DFT results

ZnCs₃Br₅ (#140) (-3% (001) biaxial strain) was studied in DFT (PBEsol), where its energy difference ΔE with respect to the unstrained lattice equals 3.550 meV atom⁻¹ and its average in-plane stress (σ_xx + σ_yy)/2 (tensile > 0) equals -0.496 GPa.

Within PET-OMat-S (machine-learned potential), SbFeNi₂O₆ (#146) (+2% (0001) biaxial strain) is found to have an energy difference ΔE with respect to the unstrained lattice of 8.857 meV atom⁻¹ and an average in-plane stress (σ_xx + σ_yy)/2 (tensile > 0) of 6.387 GPa.

Within MACE-MPA-0 (machine-learned potential), SnPbBa₂O₆ (#123) (+1.5% [100] uniaxial strain, lateral dimensions fixed) is found to have an energy difference ΔE with respect to the unstrained lattice of 2.144 meV atom⁻¹ and an applied uniaxial stress (σ > 0 for tension) of 2.895 GPa.

Within MACE-MPA-0 (machine-learned potential), Al₄NiPt₃ (#146) (+1.2% (0001) biaxial strain) is found to have an energy difference ΔE with respect to the unstrained lattice of 3.761 meV atom⁻¹ and an average in-plane stress (σ_xx + σ_yy)/2 (tensile > 0) of 3.465 GPa.

Within PET-OMAD-S (machine-learned potential), InAlSc₄N₆ (#12) (+0.5% strain applied along the [010] axis) is found to have an energy difference ΔE with respect to the unstrained lattice of 0.271 meV atom⁻¹ and an applied uniaxial stress (σ > 0 for tension) of 1.637 GPa.

Within DFT (PBE), ordered ZnS₀.₅Te₀.₅ (#160) (+2.25% [0001] uniaxial strain, lateral dimensions fixed) is found to have an energy difference ΔE with respect to the unstrained lattice of 3.435 meV atom⁻¹ and an applied uniaxial stress (σ > 0 for tension) of 2.273 GPa.

SnSi2O6 (C2) (+3% uniaxial strain along [100], other dimensions held) was studied in DFT (PBEsol), where its energy difference ΔE with respect to the unstrained lattice equals 2.007 meV atom⁻¹ and its applied uniaxial stress (σ > 0 for tension) equals 1.551 GPa.

Within MACE-MPA-0 (machine-learned potential), RhSb3 (Im-3) (+1.2% biaxial strain in the (001) plane) is found to have an energy difference ΔE with respect to the unstrained lattice of 4.756 meV atom⁻¹ and an average in-plane stress (σ_xx + σ_yy)/2 (tensile > 0) of 2.413 GPa.

Within Stillinger-Weber (force field), ordered ZnS₀.₅Se₀.₅ (#8) (strained +1.8% in shear between [001] and [010]) is found to have an energy difference ΔE with respect to the unstrained lattice of 0.848 meV atom⁻¹ and a shear stress component of 0.699 GPa.

Within SevenNet-0 (machine-learned potential), ordered Hg₀.₅Zn₀.₅Se (#156) (+1.6% biaxial strain in (0001), no Poisson relaxation) is found to have an energy difference ΔE with respect to the unstrained lattice of 4.408 meV atom⁻¹ and an average in-plane stress (σ_xx + σ_yy)/2 (tensile > 0) of 1.575 GPa.

Within PET-OMAD-S (machine-learned potential), V2AlC MAX phase (P63/mmc) (+1% biaxial strain in the (0001) plane) is found to have an energy difference ΔE with respect to the unstrained lattice of 2.393 meV atom⁻¹ and an average in-plane stress (σ_xx + σ_yy)/2 (tensile > 0) of 3.231 GPa.

Within MACE-MPA-0+D3(BJ) (machine-learned potential), ordered In₀.₅Ga₀.₅P₀.₅As₀.₅ (#25) (+1.5% biaxial strain in (001), no Poisson relaxation) is found to have an energy difference ΔE with respect to the unstrained lattice of 4.994 meV atom⁻¹ and an average in-plane stress (σ_xx + σ_yy)/2 (tensile > 0) of 2.101 GPa.

NiPdGeSi (#31) (+0.5% (100) biaxial strain) was studied in PET-OMat-S (machine-learned potential), where its energy difference ΔE with respect to the unstrained lattice equals 0.214 meV atom⁻¹ and its average in-plane stress (σ_xx + σ_yy)/2 (tensile > 0) equals 0.500 GPa.

ZrNbC2 (R-3m) (+1.5% uniaxial strain along [0001]) was studied in optB88-vdW (remark: doubtful: it includes the strain energy of another functional's geometry), where its energy difference ΔE with respect to the unstrained lattice equals 2.145 meV atom⁻¹.

WV₇CN₅ (#38) (strained +1.8% in shear between [100] and [010]) was studied in SevenNet-0 (machine-learned potential), where its energy difference ΔE with respect to the unstrained lattice equals 1.163 meV atom⁻¹ and its shear stress component equals 2.084 GPa.

Sn₃TiS₇Se (#156) (-1.6% strain applied along the [1-100] axis) was studied in PBE+D3(BJ), where its energy difference ΔE with respect to the unstrained lattice equals 2.002 meV atom⁻¹ and its applied uniaxial stress (σ > 0 for tension) equals -1.756 GPa.

Within PET-OMat-S (machine-learned potential), IrRhCo2 (Cm) (+2% uniaxial strain along [010], other dimensions held) is found to have an energy difference ΔE with respect to the unstrained lattice of 5.196 meV atom⁻¹ and an applied uniaxial stress (σ > 0 for tension) of 6.600 GPa.

Al₅Ni₂ (#139) (+1.2% strain applied along the [110] axis) was studied in DFT (PBEsol) (remark: doubtful), where its energy difference ΔE with respect to the unstrained lattice equals 0.614 meV atom⁻¹.

ordered Ge₀.₆₂₅Si₀.₃₇₅ (#156) (-1.2% strain applied along the [0001] axis) was studied in PET-OMat-S (machine-learned potential), where its energy difference ΔE with respect to the unstrained lattice equals 1.559 meV atom⁻¹ and its applied uniaxial stress (σ > 0 for tension) equals -1.827 GPa.

Within GFN1-xTB (tight binding), ordered Hf₀.₅Ti₁.₅CN (#25) (+1.5% strain applied along the [010] axis) is found to have an energy difference ΔE with respect to the unstrained lattice of 2.715 meV atom⁻¹ and an applied uniaxial stress (σ > 0 for tension) of 5.041 GPa.

Within PET-MAD-S 1.6+D3(BJ) (machine-learned potential), ordered In₀.₇₅Ga₀.₂₅Se₀.₅S₀.₅ (#156) (+1.5% (0001) biaxial strain) is found to have an energy difference ΔE with respect to the unstrained lattice of 3.533 meV atom⁻¹ and an average in-plane stress (σ_xx + σ_yy)/2 (tensile > 0) of 1.370 GPa.

Within PBE+D3(BJ), MoW₂S₃Se₃ (#8) (+1.5% (001) biaxial strain) is found to have an energy difference ΔE with respect to the unstrained lattice of 6.191 meV atom⁻¹ and an average in-plane stress (σ_xx + σ_yy)/2 (tensile > 0) of 3.636 GPa.

ordered Mg₀.₆Cd₀.₄O (#139) (+2.4% biaxial strain in (100), no Poisson relaxation) was studied in DFT (PBEsol), where its energy difference ΔE with respect to the unstrained lattice equals 12.84 meV atom⁻¹ and its average in-plane stress (σ_xx + σ_yy)/2 (tensile > 0) equals 7.586 GPa.

Within GFN1-xTB (tight binding), Ti₅CN₄ (#12) (-3% biaxial strain in (001), no Poisson relaxation) is found to have an energy difference ΔE with respect to the unstrained lattice of 30.73 meV atom⁻¹ and an average in-plane stress (σ_xx + σ_yy)/2 (tensile > 0) of -19.47 GPa.